## Ba2Zn3Si [P-6m2, hexagonal]
LDA (VWN) results
mean density of states in a window of roughly ±0.2 eV centred on EF: 0.578 states/eV per atom

## ordered Hf0.75Ti0.25C [Cmmm, orthorhombic]
SOGGA results
mean density of states in a window of roughly ±0.2 eV centred on EF: 0.147 states/eV per atom